Computed values

rev-vdW-DF2//r²SCAN+rVV10 predicts that the reaction Li* + F* + Hhfac(g) → Li(hfac)* + HF(g) at a top Li atom (originally bonded to 5 F) on LiF(100) (cell area 1.18 nm²) (remark: not checked against measurements) has a ΔE of ligand uptake of 0.70 eV. r²SCAN+rVV10 predicts that a wurtzite Al₀.₆₇Sc₀.₃₃N(0001) capacitor with short-circuited Al(111) electrodes (8 cation planes thick, ordered alloy with zigzag chains of the rarer cation, fcc Al strained to fit the film, abrupt single-domain model, with 1/3 F added for each outermost cation at its top interface, polarized away from the top interface, planes counted from the interface that the polarization points away from) (remark: not checked against measurements; an electrode reconstructed) has a Fermi-level density of states of cation layer 1 of 0.0047 per eV per cation, a Fermi-level density of states of cation layer 2 of 0.00076 per eV per cation, a Fermi-level density of states of cation layer 3 of 7.5e-05 per eV per cation, a Fermi-level density of states of cation layer 4 of 2.6e-05 per eV per cation, a Fermi-level density of states of cation layer 5 of 0.00011 per eV per cation and a Fermi-level density of states of cation layer 6 of 0.00046 per eV per cation. ωB97M-V//ωB97X-D3(BJ) predicts that gaseous Hf(iPr)Cl2 (name: dichloro(isopropyl)hafnium) (remark: not checked against measurements) has an adiabatic ionisation potential (AIP) for forming the rearranged cation of 6.52 eV. RPBE//rev-vdW-DF2 gives AlH₂I on Al-terminated Al₃Ta(110) (remark: the same calculation in rev-vdW-DF2 missed its lab check on binding energies) a ΔG_ads (harmonic approximation, 200 °C, 10 Pa) of -0.35 eV, a ΔG_ads (harmonic approximation, 300 °C, 10 Pa) of -0.08 eV and a ΔG_ads (harmonic approximation, 400 °C, 10 Pa) of 0.19 eV. transition-state theory on rev-vdW-DF2//r²SCAN+rVV10 gives the reaction HfCl4 → HfCl3* + Cl* at a full inhibitor layer of (dimethylamino)trimethylsilane (bound by SiMe3(NMe2) → SiC5H14N* + ½ H2; 2.0 per nm²) on bare copper(100) (A = 1.01 nm², P = 10 Pa) (remark: not checked against measurements; from a constrained structure, not a true saddle; the inhibitors move aside, over an unknown barrier; the product can fall back, so it assumes a further step that takes 1 s; the top may be a constrained point on the way into the layer; with estimated vibrations) a log10 of the net rate per site in s⁻¹ at 150 °C, ignoring competing reactions of -4.9, a log10 of the net rate per site in s⁻¹ at 250 °C, ignoring competing reactions of -6.2 and a log10 of the net rate per site in s⁻¹ at 350 °C, ignoring competing reactions of -7.1. DFT (PBEsol) gives Ruddlesden-Popper Ca4Zr3O10 (stress-free, space group P21/c, the ideal Ruddlesden-Popper cell's axes a ≤ b) (remark: not checked against measurements; the Ruddlesden-Popper cell can't hold tilts that may lower it) a mean interoctahedral B–X–B bond angle of 145.4 deg and a largest deviation of α, β or γ from 90° of 1.9 deg. HSE06 on r²SCAN geometries predicts that ZnO:Nb (P63mc, [Nb] = 2.6×10²¹ cm⁻³, 6.25% of Zn sites) (periodic charge-neutral doping, pristine r2SCAN lattice constants, SOC not included) (remark: not checked against measurements) has an rms electron–impurity matrix element times supercell volume at momentum transfer 0.60 Å⁻¹, 1.05 eV from the band edge of 9 eV Å³. RPBE gives Cu at the Ru(0001)/Ti(0001) coincidence interface (solute coverage 1 atom per 1.01 nm², 16:13 coincidence cell, 13.9° rotation, Ti strained 2.2% and 2.2%) (remark: not checked against measurements; an idealized interface, with no sites tried inside the Ti) a segregation energy at the preferred site with respect to the substitutional position in bulk Ru (negative = exothermic) of -0.55 eV. transition-state theory on ωB97M-V//r²SCAN+rVV10 gives H2 adsorbed on a full inhibitor layer of pivalic acid (bound by tBuCOOH + OH* → C5H9O2* + H2O; 3.6 per nm²) on a-Al₂O₃ (7.2 OH/nm²) (supercell area of 1.11 nm²) (remark: r2SCAN+rVV10 missed its lab check on layers' densities and losses; one patch of a glass that a learned potential made; the slab has a lower form) a log10 k_des (k_des in s⁻¹) for desorption of the intact molecule at 150 °C of 12.4, a log10 k_des (k_des in s⁻¹) for desorption of the intact molecule at 250 °C of 12.3, a log10 k_des (k_des in s⁻¹) for desorption of the intact molecule at 350 °C of 12.2 and a log10 k_des (k_des in s⁻¹) for desorption of the intact molecule at 450 °C of 12.2. LAK ΔSCF on r²SCAN geometries gives an O atom (of a hydroxyl; neighbours Zn at 2.02 Å (which has 5 O), Zn at 2.06 Å (5 O), In at 2.22 Å (6 O); H at 0.973 Å; 0.97 Å from the defect) at interstitial H (charge -1; as a hydroxyl; nearest metals Zn at 2.4 Å, Zn at 2.5 Å, Ga at 2.5 Å, Ga at 2.5 Å and In at 2.8 Å) in amorphous InGaZnO₄ (remark: a learned potential made the glass; metals trap two of the electrons, and in HSE06 such forms are almost never as stable as charge +1; without the cell's charged background, about 0.2 eV higher per unit of positive charge) an O 1s core-level shift (CLS) from the mean O binding energy in the pristine film of 1.14 eV. r²SCAN with semicore states predicts that an O atom (bonded to 1 Ga and 3 Zn at 1.97 to 2.06 Å) in amorphous multicomponent oxide with In, Ga and Zn cations in a mole ratio of 2:1:3 (defect-free quenched configuration #2) (remark: such values missed their lab check; a learned potential made the glass) has a ¹⁷O quadrupole coupling constant (C_Q) of 3.55 MHz. r2SCAN meta-GGA predicts that Sc on C's site in 4H-SiC (space group P63mc) (on the 2b site with 4 Si neighbours at a mean 1.88 Å) (remark: the spin is unsure) has a number of unpaired electrons in the +3 charge state of 2, a number of unpaired electrons in the +2 charge state of 1, a number of unpaired electrons in the +1 charge state of 0.0, a number of unpaired electrons in the 0 charge state of 1, a local magnetic moment on the Sc atom in charge state +3, within its PAW sphere of 0.65 Bohr magnetons and a local magnetic moment on the Sc atom in charge state +2, within its PAW sphere of 0.30 Bohr magnetons. transition-state theory with Eckart tunneling on PW6B95-D3(BJ)//ωB97X-D3(BJ) gives the gas-phase reaction RuCp2 + SiH(OSiH3)3 → RuHCp + Si(OSiH3)3(cyclo[CHCHCHCHCH]) (second reactant: a molecular model of a hydride; surface modeled: silica) (remark: not checked against measurements; in ωB97M-V at 300 °C it's limited by the products' separation, so only an upper bound) a log₁₀ of the second-order rate constant (cm³ molecule⁻¹ s⁻¹) in the infinite-pressure limit at 100 °C of -54.7, a log₁₀ of the second-order rate constant (cm³ molecule⁻¹ s⁻¹) in the infinite-pressure limit at 200 °C of -44.7, a log₁₀ of the second-order rate constant (cm³ molecule⁻¹ s⁻¹) in the infinite-pressure limit at 300 °C of -38.1 and a log₁₀ of the second-order rate constant (cm³ molecule⁻¹ s⁻¹) in the infinite-pressure limit at 400 °C of -33.5. LAK + Landauer transport gives the Σ85 (760)[001] symmetric tilt grain boundary in fcc Ir (remark: the same calculation in r2SCAN missed its lab check; a lower structure may exist; the boundary changed form in its last relaxation) an AR of 0.171 fΩ m², a 1 − T̄ (T̄ = mean electron transmission probability) of 25.4 % and a Landauer G/A of 1.483 ×10¹⁵ S/m². optB88-vdW//r²SCAN+rVV10 predicts that (tert-butylimido)tris(dimethylamido)tantalum adsorbed on a full inhibitor layer of aniline (bound by aniline → C6H6N* + ½ H2; 1.9 per nm²) on bare ruthenium(0001) (supercell area of 1.57 nm²) (remark: not checked against measurements) has a ΔE_ads for the molecularly adsorbed state (negative = stable) of -1.27 eV. ωB97M-V//r²SCAN+rVV10 gives the reaction Si (adatom) + Ga (top layer) → Si (top layer) + Ga (adatom) (incorporation of an adatom) on bare GaN(112̄0) (surface supercell of 1.14 nm²) (remark: not checked against measurements) a ΔE of incorporation (negative = energetically favorable) of -2.27 eV. r2SCAN meta-GGA predicts that an O atom (bonded to 3 In and 1 Zn; to 2 In and 1 Zn without the defect; 3.00 Å from the defect) at interstitial H (charge -1; as a hydroxyl; nearest metals In at 2.4 Å, In at 2.7 Å, In at 2.7 Å, In at 2.7 Å and In at 2.8 Å) in a-InZnO (In:Zn = 5:1) (remark: such values missed their lab check; a learned potential made the glass; it may ionize in a larger cell; metals trap two of the electrons, and in HSE06 such forms are almost never as stable as charge +1) has a ¹⁷O quadrupole coupling constant (C_Q) of -3.01 MHz and a quadrupolar asymmetry parameter η_Q of 0.73. detailed balance with unit sticking on r²SCAN+rVV10//rev-vdW-DF2 gives C₆H₆ on Si-terminated Mo₅Si₃(110) (remark: the same calculation in rev-vdW-DF2 missed its lab check on binding energies) a log10 k_des (s⁻¹) at 200 °C of 10.9, a log10 k_des (s⁻¹) at 300 °C of 12.0 and a log10 k_des (s⁻¹) at 400 °C of 12.8. LAK predicts that interstitial O atom in a TiN(001)/amorphous SiO₂/TiN(001) structure with 1.7 O/nm² added (interface 1, 6.3 Å from the electrode's outermost plane, within the amorphous SiO₂, 8.6×10¹³ per cm²) (remark: one site in one model) has a defect charge state with E_F aligned to the electrode Fermi level of -1 e, a number of electrons the electrode gains from the defect, from Bader analysis of -0.49 and a q_B(O), the net Bader charge of -0.92 e. PW6B95-D3(BJ)//ωB97X-D3(BJ) predicts that the product complex of the gas-phase reaction Hf(N(CH3)2)4 + cyclo[NHSiH2NHSiH2] → Hf(cyclo[NSiH2NHSiH2])(N(CH3)2)3 + HN(CH3)2 (singlet; second reactant: a molecular model of a silazane ring of two Si; surface modeled: silicon nitride) (remark: not checked against measurements; a structure keeps a stray imaginary mode) has a ΔH(298 K) relative to separated reactants of -101.0 kJ mol⁻¹. LAK predicts that an O vacancy in a stack of amorphous SiO2 between TaN(001) electrodes with 4.0 more O per nm² (2.2 Å from the electrode's outer plane at interface 1, at a site bonded to 1 Si + 1 Ta, 8.0×10¹³ per cm²) (remark: one site in one model; only its sign was checked against measurements) has a ΔΦ_e, positive for increasing effective work function of 0.25 eV. RPBE//rev-vdW-DF2 gives CH₃O-covered Si-terminated ZrSi₂(021) (c < a < b setting) (A = 0.92 nm²) (remark: not checked against measurements; the surface itself rearranges; lies above a mixture of thinner and denser layers in rev-vdW-DF2) a coverage-dependent average formation energy per adsorbate, θ = 4.4 nm⁻², relative to CH₄, H₂O and H₂ in the gas phase of 0.56 eV. ωB97M-V/SMD//B3LYP-D4 with no outer waters gives the aqueous conversion of [Ga(C6H6O7)(H2O)4]⁺ (octahedral, singlet, ligand bound by 1 alcohol O and 1 carboxyl O, protonated at carboxyl O ×2) to [Ga(C6H6O7)(H2O)3]⁺ (octahedral, singlet, ligand bound by 1 alcohol OH and 2 carboxyl O, protonated at carboxyl O and coordinated alcohol O) (balanced by liquid water; ligand, in any protonation state: citrate) (remark: not checked against measurements) a standard Gibbs free energy change at 25 °C of -2.6 kJ mol⁻¹. rev-vdW-DF2 gives the dissociation of SiI₃N(C(CH₃)(NCH₃))(CH₃)* into Me-amd* and SiI₃* on the Si-terminated IrSi(011) surface (axes b < a < c) (Me-amd: N,N'-dimethylacetamidinate) (remark: not checked against measurements; a lower, chelated state may have been missed) a ΔE_r (each adsorbed species calculated separately) of -1.99 eV.